Calculated properties

formula & space group & system & method & surface formation energy [J/m²] \\
\hline
Pd₂Nd₅O₁₂ & C2/m, #12 & (11-2) surface plane & DFT (r2SCAN) & 0.94 \\
W₃In₂O₁₂ & Pbcn, #60 & (100) surface plane & DFT (r2SCAN) & 0.44 \\